Simulation summary

| crystal | case | method | remark | kinetic energy of the projectile (at 1.3 fs) [eV] | kinetic energy of the projectile (at 10.3 fs) [eV] | kinetic energy of the projectile (at 19.3 fs) [eV] | kinetic energy of the projectile (at 28.3 fs) [eV] | kinetic energy of the projectile (at 35.8 fs) [eV] | kinetic energy of the projectile (at 38.8 fs) [eV] |
|---|---|---|---|---|---|---|---|---|---|
| amorphous SiO2 with Si-CH3 at a density of 4.1 nm⁻² | one impact of a neutral 25 eV Kr atom, incident along the normal, on a line that passes 0.98 Å from H 1.2 Å above the top and 1.54 Å from H 1.4 Å above the top, slab at 0 K, depths below the host's highest atom, negative above it | r²SCAN molecular dynamics | the total energy wasn't well conserved; one trajectory, not a mean; a learned potential made the glass | 25.00 | 24.70 | 23.02 | 19.30 | 15.80 | 14.48 |